VRhNi2 (P4/mmm)
functional: PET-OMat-S (machine-learned potential)
cell volume per atom: 12.1 A^3/atom

SnW3Se8 (P-3m1)
functional: r²SCAN+rVV10
cell volume per atom: 22.6 A^3/atom

HfAuAl (P-6m2, hexagonal)
functional: MS1
cell volume per atom: 17.7 A^3/atom

Rh2CoSn (I4/mmm, tetragonal)
functional: PET-OMat-S (machine-learned potential)
cell volume per atom: 14.9 A^3/atom

ordered RuSi0.5Ge0.5 (P2_1, monoclinic)
functional: MACE-MPA-0 (machine-learned potential)
cell volume per atom: 13.9 A^3/atom

Y2PtGa2 (C2/m)
functional: PET-OMAD-S (machine-learned potential)
cell volume per atom: 20.8 A^3/atom

HfPtGe (P-62m, hexagonal)
functional: PBEsol
cell volume per atom: 16.6 A^3/atom

Cu2AlGaBr8 (C2)
functional: r2SCAN
cell volume per atom: 29.7 A^3/atom